Simulation summary

compound & case & functional & remark & free-surface minus interface segregation energy per solute atom (Rice-Wang, negative = embrittling), with the most stable site on either fracture surface [eV] \\
\hline
Ca at the Σ9 (114)[1-10] symmetric tilt grain boundary in bcc Mo & one solute atom per 0.84 nm² & PBEsol & only its sign in r2SCAN was checked against measurements & -2.03 \\